formula, symmetry, method, cell volume per atom [Å³/atom]
orthorhombic calcium strontium gallium silicide (CaSrGaSi), "Amm2, orthorhombic", optB86b-vdW, 26.8
Hf3TaCN3, Pmmm, r²SCAN, 11.5
monoclinic BaSrRuCdO6, "Cm, monoclinic", r²SCAN, 13.9
Zn4HgO5, I4/m, GGA-PBEsol, 10.7